DFT results

At the r2SCAN level, Ta substituting for Ti in LiNbO3-type MgTiO3 [R3c] (1 in 8) shows a substitutional energy of 1.6 eV.
According to r2SCAN+D3(BJ)+SOC, cesium on the rubidium site in RbHS [#160] (site fraction 1/12) (remark: doubtful: it includes the strain energy of another functional's geometry) has a substitutional energy of 0.0 eV.
At the MS-PBEl level, Ir substituting for Co in MgCoGe [P4/nmm] (1 in 8) (remark: doubtful: it includes the strain energy of another functional's geometry) shows a substitutional energy of -0.4 eV.
At the SevenNet-0 (machine-learned potential) level, cadmium on the palladium site (next to 6 Al and 7 Pd) in Pd$_{5}$Al$_{3}$ [#55] (site fraction 1/20) shows a substitutional energy of 1.4 eV.
According to r2SCAN, palladium on the tin site in stannite-type Cu$_{2}$ZnSnSe$_{4}$ (site fraction 1/4) has a substitutional energy of 1.4 eV.
At the HSE06 level, aluminum on the gallium site (site 3 of 3) in InGaP$_{2}$ [#115] (site fraction 1/8) shows a substitutional energy of -0.4 eV.
According to r2SCAN+SOC, molybdenum on the hafnium site (site 2 of 2) in Hf$_{2}$Zr$_{2}$WC$_{5}$ [#160] (site fraction 1/6) (remark: doubtful: it includes the strain energy of another functional's geometry) has a substitutional energy of 2.3 eV.
At the r2SCAN+D3(BJ)-ATM level, iodine on the selenium site (site 6 of 6) in Hf$_{4}$SSe$_{6}$Te [#156] (site fraction 1/24) shows a substitutional energy of 0.7 eV.
At the r2SCAN+D3(BJ) level, antimony on the phosphorus site in PNO [#24] (site fraction 1/12) (remark: doubtful: it includes the strain energy of another functional's geometry) shows a substitutional energy of 4.0 eV.
At the vdW-DF level, Si substituting for Ge in Cu2GeSe3 [P31m] (1 in 6) (remark: doubtful: it includes the strain energy of another functional's geometry) shows a substitutional energy of -0.5 eV.
At the PBEsol level, tin on the scandium site in Mg$_{2}$ScBiO$_{6}$ [#146] (site fraction 1/7) shows a substitutional energy of 4.7 eV.
According to r2SCAN+SOC, aluminum on the magnesium site (site 1 of 2) in MgCd$_{2}$ZnO$_{4}$ [#8] (site fraction 1/4) (remark: doubtful: it includes the strain energy of another functional's geometry) has a substitutional energy of -1.1 eV.
At the HSE06 level, In substituting for Sn (site 1 of 2) in YRu4Sn6 [I-42m] (1 in 18) shows a substitutional energy of 1.0 eV.
At the HSE06 level, sodium on the niobium site in A15 Nb$_{3}$Sn [#223] (site fraction 1/24) shows a substitutional energy of 1.9 eV.
According to rev-vdW-DF2, arsenic on the sulfur site (site 4 of 7) in NbW$_{3}$S$_{7}$Se [#8] (site fraction 1/14) (remark: doubtful: it includes the strain energy of another functional's geometry) has a substitutional energy of 2.3 eV.
At the PET-OMat-S (machine-learned potential) level, arsenic on the tin site in SnTe$_{3}$ [#123] (site fraction 1/8) shows a substitutional energy of 1.1 eV.